DFT results

- Al (aluminium) (Fm$\bar{3}$m), complex formed by two interstitial oxygen atoms, supercell with 108 lattice sites: RPBE on rescaled r2SCAN geometries (remark: not checked against measurements; takes r2SCAN's k-mesh correction, which is too large for this functional) E$_{b}$ of the most stable configuration found (E$_{b}$ > 0 for attraction) 0.282 eV
- Cu (copper) (Fm$\bar{3}$m), pair of Si atoms, each substituting for Cu,, supercell of 108 sites, pair distance 3.66 Å, ideal sites 3.57 Å apart, 4 shared host neighbours: RPBE on rescaled r2SCAN geometries (remark: the same calculation in r2SCAN missed its lab check on indium's pairs in Cu and Ag; may not be converged with the k-mesh) pair binding energy (positive when binding is favorable) 0.006 eV
- Li atom adsorbed on free-standing defective graphene with a tetravacancy, one C and its first-neighbour shell being absent: RPBE on r2SCAN+rVV10 geometries (remark: the same calculation in r2SCAN+rVV10 missed its lab check) E$_{sheet}$ + E$_{free}$ atom − E$_{sheet}$+atom at the most stable site 2.46 eV, energy of the transition state for crossing the sheet, with the free atom as zero -2.33 eV, energy of the lowest-energy site referenced to the adatom on the pristine sheet -1.43 eV, energy relative to an adatom on the pristine sheet at the transition state for passing through -1.30 eV
- lone potassium adatom on suspended monolayer 1H-MoTe$_{2}$ with one oxygen dopant replacing an Te atom of the upper face: rev-vdW-DF2 on r2SCAN+rVV10 geometries (remark: the same calculation in r2SCAN+rVV10 missed its lab check) E$_{sheet}$ + E$_{free}$ atom − E$_{sheet}$+atom at the most stable site 1.98 eV, energy of the transition state for crossing the sheet, with the free atom as zero 3.23 eV, energy of the lowest-energy site referenced to the adatom on the pristine sheet -0.78 eV, energy relative to an adatom on the pristine sheet at the transition state for passing through 4.43 eV
- one Sb atom on free-standing monolayer 1H-MoS2 with a 21.8° tilt boundary of pentagons and heptagons, with S-S bonds: RPBE on r2SCAN+rVV10 geometries (remark: the same calculation in r2SCAN+rVV10 missed its lab check) E$_{sheet}$ + E$_{free}$ atom − E$_{sheet}$+atom at the most stable site 0.16 eV, energy of the transition state for crossing the sheet, with the free atom as zero 1.33 eV, energy of the lowest-energy site referenced to the adatom on the pristine sheet -0.36 eV, energy relative to an adatom on the pristine sheet at the transition state for passing through 1.13 eV
- CuAl$_{2}$ (copper dialuminide) (I4/mcm), pair of Ti atoms, each substituting for Al,, θ phase structure, 96-site supercell, 2.72 Å apart, on lattice sites 2.69 Å apart, sharing no host neighbours: DFT (r2SCAN) (remark: not checked against measurements; may not be converged with the k-mesh) pair binding energy (positive when binding is favorable) -0.071 eV
- W single atom on pristine 1H-phase WSe$_{2}$ monolayer, free-standing: RPBE on r2SCAN+rVV10 geometries (remark: the same calculation in r2SCAN+rVV10 missed its lab check; a lower state that displaces an atom of the sheet isn't counted) E$_{sheet}$ + E$_{free}$ atom − E$_{sheet}$+atom at the most stable site 1.65 eV
- single iridium atom on free-standing graphene with a C monovacancy under a 4% biaxial tensile strain: HSE06+rVV10 on r2SCAN+rVV10 geometries (remark: the same calculation in r2SCAN+rVV10 missed its lab check) E$_{sheet}$ + E$_{free}$ atom − E$_{sheet}$+atom at the most stable site 10.35 eV, energy of the transition state for crossing the sheet, with the free atom as zero -8.60 eV, energy of the lowest-energy site referenced to the adatom on the pristine sheet -8.80 eV, energy relative to an adatom on the pristine sheet at the transition state for passing through -7.06 eV
- one lead atom on a suspended hexagonal BN single layer with one nitrogen monovacancy: rev-vdW-DF2 on r2SCAN+rVV10 geometries (remark: the same calculation in r2SCAN+rVV10 missed its lab check) E$_{sheet}$ + E$_{free}$ atom − E$_{sheet}$+atom at the most stable site 2.14 eV, energy of the transition state for crossing the sheet, with the free atom as zero 4.24 eV, energy of the lowest-energy site referenced to the adatom on the pristine sheet -1.65 eV, energy relative to an adatom on the pristine sheet at the transition state for passing through 4.73 eV
- Ag single atom on pristine 1H-phase MoS$_{2}$ monolayer, free-standing: RPBE on r2SCAN+rVV10 geometries (remark: the same calculation in r2SCAN+rVV10 missed its lab check) E$_{sheet}$ + E$_{free}$ atom − E$_{sheet}$+atom at the most stable site 0.16 eV, energy of the transition state for crossing the sheet, with the free atom as zero 6.85 eV
- one Zr atom on a perfect, vacancy-free 1T-SnS$_{2}$ ML sheet (freestanding): rev-vdW-DF2 on r2SCAN+rVV10 geometries (remark: the same calculation in r2SCAN+rVV10 missed its lab check; may not be converged) E$_{sheet}$ + E$_{free}$ atom − E$_{sheet}$+atom at the most stable site 9.08 eV, energy of the transition state for crossing the sheet, with the free atom as zero -5.52 eV
- one Co atom on substrate-free monolayer 1H-WS$_{2}$ with one vacant W site: rev-vdW-DF2 on r2SCAN+rVV10 geometries (remark: the same calculation in r2SCAN+rVV10 missed its lab check) E$_{sheet}$ + E$_{free}$ atom − E$_{sheet}$+atom at the most stable site 7.79 eV, energy of the lowest-energy site referenced to the adatom on the pristine sheet -5.28 eV